{"formula": "Ga₂SnS₅", "sg": "No. 44", "xc": "r²SCAN+rVV10", "cell volume per atom [Å³ per atom]": 23.1}
{"formula": "(112̄0)-oriented LN-type zinc metastannate surface", "xc": "G0W0 from r²SCAN, with the vacuum from r²SCAN", "ionization energy (G0W0) [eV]": 9.11, "G0W0 electron affinity [eV]": 5.54}